compound & case & functional & remark & change in E_ads with respect to the pristine surface (positive = less strongly bound) [eV] \\
\hline
RhCl3 adsorbed on Al/Rh-terminated RhAl(110) precovered with 5.9 Cl per nm² & 1.01 nm² cell & optB88-vdW//rev-vdW-DF2 & the same calculation in rev-vdW-DF2 missed its lab check on clean surfaces; an adsorbed state may be short-lived; it may split as it lands & 1.43 \\